First-principles data

1. C16H22Se8 [P-1]: r2SCAN+D3(BJ) hole mass (harmonic mean over directions) 2.966 m_e, shear modulus (Hill average) 2.91 GPa, Young's modulus (Hill average) 7.80 GPa, Poisson's ratio (Hill average) 0.342
2. γ-tellurium(IV) oxide, +2% uniaxial strain along [001]: r²SCAN hole mass (harmonic mean over directions) 3.996 m_e, median energy of the optical transitions 6.885 eV, energy relative to the unstrained cell 0.495 meV/atom, uniaxial stress, positive in tension 0.670 GPa
3. orthorhombic Mg2Hg3SeSTe3 [C2221], on the lattice of Mg2Cd3SeSTe3: TASK hole mass (harmonic mean over directions) 0.352 m_e
4. rhombohedral OsTlBr6 [R-3m], +1.5% uniaxial strain along [11-20]: GGA-PBEsol (remark: doubtful) hole mass (harmonic mean over directions) 1.209 m_e
5. trigonal Sn3Pt2S10 [P-3m1]: rev-vdW-DF2 (remark: doubtful: the gap is so narrow that the bands may be inverted) hole mass (harmonic mean over directions) 0.981 m_e
6. La2YCu3O6 [C2/m], +3% biaxial strain in the (001) plane, other dimensions held: r²SCAN (remark: doubtful) hole mass (harmonic mean over directions) 2.034 m_e
7. triclinic RbCrSnSe4 [P1], P1 order with 67% unlike pairs: r²SCAN (remark: doubtful) hole mass (harmonic mean over directions) 0.889 m_e
8. Li2O [Pnma], +1.5% uniaxial strain along [001]: r2SCAN-L (remark: doubtful) hole mass (harmonic mean over directions) 1.613 m_e
9. tetragonal Cs2Rb2Mg4Sb3As [I4mm]: GGA-PBEsol hole mass (harmonic mean over directions) 0.499 m_e, shear modulus (Hill average) 12.98 GPa, Young's modulus (Hill average) 32.13 GPa, elastic constant C11 51.50 GPa, elastic constant C12 6.48 GPa
10. triclinic manganese(II) hexafluorotitanate (MnTiF6) [P-1], -1% biaxial strain in the (010) plane: r²SCAN (remark: doubtful) hole mass (harmonic mean over directions) 2.072 m_e
11. orthorhombic indium(III) arsenate (InAsO4) [C2221]: DFT-LDA (remark: doubtful) hole mass (harmonic mean over directions) 3.760 m_e
12. hexagonal tungsten telluride (WTe2) [P-6m2], -1% biaxial strain in the (0001) plane: r2SCAN+rVV10 hole mass (harmonic mean over directions) 0.612 m_e, energy relative to the unstrained cell 2.597 meV/atom, mean in-plane stress, positive in tension -1.576 GPa